Simulation summary

Within MACE-MPA-0 (machine-learned potential), ordered GdBi₂O₄I₀.₅Cl₀.₅ in I4/mmm is found to have an incompressibility of 70 GPa.
Within PET-MAD-S 1.6 (machine-learned potential), ZrRbKF₆ in P3̄m1 is found to have an incompressibility of 30 GPa.
Within PBEsol, AlGaS₃ in C2/m is found to have an incompressibility of 77 GPa.
Within MACE-MPA-0 (machine-learned potential), Hf2NbTi2C5 in Imm2 is found to have an incompressibility of 264 GPa.
Within PET-OMat-S (machine-learned potential), Co₉Ta₂Ti in Cmmm is found to have an incompressibility of 220 GPa.
Within PBEsol, SnPbSTe in R3m is found to have an incompressibility of 53 GPa.
ordered AlSb₀.₂₅As₀.₅P₀.₂₅ in P4̄2m was studied in GFN1-xTB (tight binding), where its incompressibility equals 70 GPa.
Within SevenNet-l3i5 (machine-learned potential), ordered ZnIn₀.₅Ga₀.₅AlO₄ in C2/m is found to have an incompressibility of 168 GPa.
ZrHf₂S₅Se in P3m1 was studied in MACE-MPA-0+D3(BJ) (machine-learned potential), where its incompressibility equals 42 GPa.
ordered AuMg₀.₅Zn₀.₅Pt₄ in Cm was studied in PET-OMAD-S (machine-learned potential), where its incompressibility equals 208 GPa.
Within PBEsol, ordered AlAs₀.₅P₀.₅ in Cm is found to have an incompressibility of 79 GPa.
ordered Cd₀.₂₅Mg₀.₅Zn₀.₂₅Se₀.₅Te₀.₅ in Cmm2 was studied in PET-OMAD-S+D3(BJ) (machine-learned potential), where its incompressibility equals 48 GPa.
ordered Cd₀.₂₅Hg₀.₁₂₅Zn₀.₆₂₅S in Pm was studied in Stillinger-Weber (force field), where its incompressibility equals 83 GPa.
Within GFN1-xTB (tight binding), In3AlGa2N6 in Cm is found to have an incompressibility of 85 GPa.
ordered HfTi₂Si₀.₅Ge₀.₅O₈ in I222 was studied in MACE-MPA-0 (machine-learned potential), where its incompressibility equals 176 GPa.
Within PET-OMat-S (machine-learned potential), ordered ScTa₀.₅Nb₀.₅N₂ in P6̄m2 is found to have an incompressibility of 254 GPa.